| Compound | Space group | System | Method | Remark | Result |
|---|---|---|---|---|---|
| NbGaSr$_{2}$O$_{6}$ | I4/m | - | PBEsol | doubtful: two programs disagree under PBEsol | m$_{h}$* (harmonic average over directions) 1.531 mₑ |
| C20H14S2 | P21/c | at 2 GPa | TASK | - | m$_{h}$* (harmonic average over directions) 2.186 mₑ |
| Zn$_{2}$MoTi$_{2}$Zr | Cmmm | +3% uniaxial deformation along [001] | MACE-MPA-0 (machine-learned potential) | - | volume per atom 16.8 Å3/atom |
| ordered Cu$_{2}$GeTe$_{0.5}$S$_{0.5}$Se$_{2}$ | Cm | biaxially strained by -2% in the (010) plane | PBEsol | - | calculated energy gap 0.00 eV |
| AlRu$_{5}$Ta$_{4}$ | P4/mmm | - | BEEF-vdW | - | calculated energy gap 0.00 eV |
| In$_{5}$CoY | P4/mmm | +2.4% uniaxial deformation along [001] | PBEsol | - | electronic density of states near the Fermi level (within about 0.2 eV) 0.366 states/eV per atom; E(ε) − E(0) 4.076 meV per atom; uniaxial tensile stress (negative in compression) 2.504 GPa |
| FeLaCN | P4/nmm | at p = 5 GPa | BLYP | - | electronic density of states near the Fermi level (within about 0.2 eV) 0.378 states/eV per atom |
| Ga$_{2}$Al$_{2}$Co | C2/m | - | LDA | doubtful: it includes the strain energy of another functional's geometry | E$_{form}$ -0.29 eV atom⁻¹ |